## ZrCo2Si2 (I4/mmm)
DFT (r2SCAN) results
bulk resistivity at room temperature: 12.1 μΩ-cm